- Na₂MgIn (F4̄3m, cubic): DFT-r2SCAN Re(ε) at 633 nm -14, absorptive part ε_2 of the complex permittivity for 633 nm light 40
- CaScPt₂Al (I4̄m2, tetragonal): DFT-r2SCAN Re(ε) at 633 nm -0.63, absorptive part ε_2 of the complex permittivity for 633 nm light 11
- La₆As₂TeS₃ (C2/m, monoclinic): r2SCAN+rVV10 Re(ε) at 633 nm 3.1, absorptive part ε_2 of the complex permittivity for 633 nm light 1.6
- Sc₃Ir₂Sn₃ (P6̄2m, hexagonal): DFT-r2SCAN Re(ε) at 633 nm -2.3, absorptive part ε_2 of the complex permittivity for 633 nm light 17
- Pd12Cu3Sn (P4/mmm): DFT-r2SCAN Re(ε) at 633 nm -12, absorptive part ε_2 of the complex permittivity for 633 nm light 18
- ScRuIrSi (F4̄3m, cubic): DFT-r2SCAN Re(ε) at 633 nm 16, absorptive part ε_2 of the complex permittivity for 633 nm light 24
- La2Pd12P7 (P-3): DFT-r2SCAN Re(ε) at 633 nm -4.1, absorptive part ε_2 of the complex permittivity for 633 nm light 14
- Rb3NaPb2F9 (P-3m1): DFT-r2SCAN Re(ε) at 633 nm 1.3, absorptive part ε_2 of the complex permittivity for 633 nm light 0.57
- NbV₂Ru₃ (P4/mmm, tetragonal): DFT-r2SCAN Re(ε) at 633 nm 15, absorptive part ε_2 of the complex permittivity for 633 nm light 44
- BaCuIn₃ (I4mm, tetragonal): DFT-r2SCAN Re(ε) at 633 nm -5.7, absorptive part ε_2 of the complex permittivity for 633 nm light 15
- Sc₄SiN₂S (P6̄m2, hexagonal): DFT-r2SCAN Re(ε) at 633 nm 1.4, absorptive part ε_2 of the complex permittivity for 633 nm light 9.0
- Sc₂Rh₅Sn (Pbam, orthorhombic): DFT-r2SCAN Re(ε) at 633 nm 9.8, absorptive part ε_2 of the complex permittivity for 633 nm light 26
- Ni₂AuAl₃ (P4/mmm, tetragonal): DFT-r2SCAN Re(ε) at 633 nm -3.9, absorptive part ε_2 of the complex permittivity for 633 nm light 21
- Mg₃Pd₂In₉ (Immm, orthorhombic): DFT-r2SCAN Re(ε) at 633 nm -18, absorptive part ε_2 of the complex permittivity for 633 nm light 25
- Sc4Ir2Ga (R-3m): DFT-r2SCAN Re(ε) at 633 nm 3.0, absorptive part ε_2 of the complex permittivity for 633 nm light 15
- Yb₂Pt (Pnma, orthorhombic): DFT-r2SCAN Re(ε) at 633 nm -1.2, absorptive part ε_2 of the complex permittivity for 633 nm light 22